DFT results

PdAuCuSn2 (11-20) surface in #156, 4.4 Å thick
functional: HSE06
remark: doubtful: it includes the strain energy of another functional's geometry
specific surface energy: 0.67 J/m²

CaNi4Si2 (001) surface in #136, 7.2 Å thick
functional: MACE-MPA-0 (machine-learned potential)
specific surface energy: 1.72 J/m²

InGaAlAs3 (11-20) surface in #156, 10.3 Å thick
functional: PBEsol+D3(BJ)
remark: doubtful: it includes the strain energy of another functional's geometry
specific surface energy: 0.93 J/m²

TiV6Mn2 (100) surface in #12, 17.6 Å thick
functional: HSE06
remark: doubtful: it includes the strain energy of another functional's geometry
specific surface energy: 3.40 J/m²